First-principles data

crystal & symmetry & system & functional & remark & result \\
\hline
L21 TiCo2Mn(110) slab & - & t_film = 4.1 Å & DFT-PBE & doubtful & mean distance to the nearest neighbour 2.372 Å; distance between the film's outermost nuclei 2.170 Å; shortest distance between two atoms 2.344 Å \\
Tl2CdGeTe4 & I-42m & (100) surface, 12.5 Å film & DFT-r2SCAN & - & mean distance to the nearest neighbour 2.864 Å; distance between the film's outermost nuclei 11.44 Å; shortest distance between two atoms 2.592 Å \\
cubic PbF2(111) slab & - & t_film = 10.2 Å & DFT-PBEsol & - & mean distance to the nearest neighbour 2.482 Å; distance between the film's outermost nuclei 8.132 Å; shortest distance between two atoms 2.471 Å \\
rock-salt MgS & Fm-3m & (001) surface, 7.8 Å film & DFT-r2SCAN & - & mean distance to the nearest neighbour 2.548 Å; distance between the film's outermost nuclei 5.320 Å; shortest distance between two atoms 2.496 Å \\
KLiZnS2 & I-4m2 & (100) surface, 5.9 Å film & DFT-PBEsol & - & mean distance to the nearest neighbour 2.439 Å; distance between the film's outermost nuclei 4.540 Å; shortest distance between two atoms 2.206 Å \\
rhombohedral graphite (C) & R-3m & freestanding sheet, 1L & rVV10 & - & mean distance to the nearest neighbour 1.426 Å; height between the outermost atoms 0.000 Å; lattice constant a 2.470 Å \\
hexagonal ordered GaSe0.5S0.5 & P63mc & freestanding sheet, 1L & PBE+D3(BJ) & - & mean distance to the nearest neighbour 2.420 Å; height between the outermost atoms 4.750 Å; lattice constant a 3.692 Å \\
half-Heusler TiNiSi(110) slab & - & t_film = 3.9 Å & DFT-PBEsol & - & mean distance to the nearest neighbour 2.261 Å; distance between the film's outermost nuclei 1.902 Å; shortest distance between two atoms 2.215 Å \\